crystal & space group & system & method & remark & result \\
\hline
Al (aluminum) & Fm$\bar{3}$m & cleavage through a sheet of Se on Al sites in the (111) plane, Se areal density 3.63 nm⁻², i.e. 1 per 4 in-plane primitive cells, uncharged cell, interlayer spacing 2.30 Å at the cut & r2SCAN+rVV10 on r2SCAN geometries & not checked against measurements & change in unrelaxed cleavage energy per Se atom with respect to the pristine crystal -1.11 eV; critical stress σ$_{c}$ for rigid cleavage, estimated at the r²SCAN peak-stress opening 8.71 GPa; relative shift of the maximum traction from the pure-crystal value, estimated at the opening of maximum traction in r2SCAN -37.8 % \\
Co (cobalt) & P6$_{3}$/mmc & cleavage through a sheet of Se on Co sites in the (0001) plane, Se areal density 4.78 nm⁻², i.e. 1 per 4 in-plane primitive cells, uncharged cell, interlayer spacing 1.98 Å at the cut & r2SCAN on rescaled PBEsol geometries & not checked against measurements & change in unrelaxed cleavage energy per Se atom with respect to the pristine crystal -2.09 eV; critical cleavage stress σ$_{c}$ for rigid separation, estimated at the PBEsol peak-stress opening 21.4 GPa; relative change in maximum cleavage stress compared with the pristine crystal, estimated at the PBEsol peak-stress separation -38.4 % \\